First-principles data

* Sc4IrGa12 (#229): r2SCAN R at λ = 450 nm 51 %, R at λ = 550 nm 56 %, R at λ = 633 nm 58 %, R at λ = 650 nm 59 %